Relaxed structures from a DFT study of the reaction Ru(dmpd)2* + O* → Ru(CH3C(CH2)CHC(CH2)CH2)(dmpd)* + OH* on Ru(10-15) precovered with 5.9 O per nm²

They can include metastable forms and reference structures, such as a clean host or a free molecule. Learned potentials proposed many of the starting structures, and made any amorphous part.

A slab (O10Ru100), relaxed in rev-vdW-DF2 with the first 50 atoms held:
110
Lattice="14.2115 0 0 -6.4626 11.9131 0 0 0 25" pbc="T T F"
Ru 7.378 0.919 6
Ru 6.086 3.301 6
Ru 4.793 5.684 6
Ru 3.501 8.067 6
Ru 2.208 10.449 6
Ru 0.273 0.148 6.134
Ru -1.02 2.53 6.134
Ru -2.312 4.913 6.134
Ru -3.605 7.296 6.134
Ru -4.897 9.678 6.134
Ru 4.793 1.058 6.803
Ru 3.501 3.441 6.803
Ru 2.208 5.824 6.803
Ru 0.916 8.206 6.803
Ru -0.377 10.589 6.803
Ru 11.899 0.287 6.937
Ru 10.607 2.67 6.937
Ru 9.314 5.053 6.937
Ru 8.022 7.435 6.937
Ru 6.729 9.818 6.937
Ru 2.208 1.198 7.607
Ru 0.916 3.581 7.607
Ru -0.377 5.963 7.607
Ru -1.669 8.346 7.607
Ru -2.962 10.729 7.607
Ru 9.314 0.427 7.741
Ru 8.022 2.81 7.741
Ru 6.729 5.192 7.741
Ru 5.437 7.575 7.741
Ru 4.144 9.957 7.741
Ru -0.377 1.338 8.411
Ru -1.669 3.72 8.411
Ru -2.962 6.103 8.411
Ru -4.254 8.485 8.411
Ru -5.547 10.868 8.411
Ru 6.729 0.567 8.544
Ru 5.437 2.949 8.544
Ru 4.144 5.332 8.544
Ru 2.852 7.714 8.544
Ru 1.559 10.097 8.544
Ru 11.25 1.477 9.214
Ru 9.957 3.86 9.214
Ru 8.665 6.242 9.214
Ru 7.372 8.625 9.214
Ru 6.08 11.008 9.214
Ru 4.144 0.706 9.348
Ru 2.852 3.089 9.348
Ru 1.559 5.471 9.348
Ru 0.267 7.854 9.348
Ru -1.026 10.237 9.348
Ru 8.651 1.61 9.985
Ru 7.391 4.004 10.029
Ru 6.079 6.386 9.999
Ru 4.797 8.771 10.003
Ru 3.511 11.165 10.022
Ru 1.583 0.844 10.14
Ru 0.276 3.239 10.137
Ru -1.012 5.602 10.119
Ru -2.326 7.995 10.107
Ru -3.597 10.367 10.165
Ru 6.079 1.748 10.809
Ru 4.771 4.137 10.805
Ru 3.493 6.538 10.792
Ru 2.208 8.887 10.8
Ru 0.892 11.277 10.828
Ru 13.155 0.98 10.936
Ru 11.895 3.372 10.916
Ru 10.582 5.724 10.929
Ru 9.284 8.117 10.921
Ru 8.002 10.526 10.915
Ru 3.47 1.881 11.637
Ru 2.174 4.264 11.609
Ru -0.357 9.059 11.637
Ru -1.698 11.431 11.635
Ru 7.971 5.861 11.741
Ru 0.928 6.636 11.659
Ru 6.7 8.256 11.747
Ru 5.423 10.651 11.749
Ru 10.646 1.105 11.774
Ru 9.293 3.559 11.761
Ru -1.687 6.745 12.348
Ru 0.959 2.061 12.362
Ru -0.354 4.477 12.372
Ru 5.435 6.013 12.45
Ru -2.997 9.159 12.424
Ru -4.188 11.582 12.377
Ru 7.97 1.237 12.513
Ru 6.659 3.677 12.468
Ru 4.116 8.402 12.482
Ru 2.844 10.754 12.457
Ru 11.268 4.658 13.128
Ru 9.908 6.779 13.145
Ru 8.603 9.318 13.118
Ru 7.388 11.722 13.143
O 9.603 2.135 13.176
Ru 12.618 2.192 13.162
Ru 2.893 6.242 13.291
O -1.344 8.439 13.279
Ru 1.693 8.531 13.295
Ru 5.503 1.445 13.365
Ru 4.191 3.774 13.357
Ru 0.341 11.042 13.382
O -5.167 11.041 14.033
O 0.056 1.543 14.064
O -1.327 3.993 14.056
O -4.045 8.48 14.052
O 3.294 5.035 14.6
O 0.971 9.609 14.59
O 6.131 0.24 14.743
O 4.77 2.604 14.719
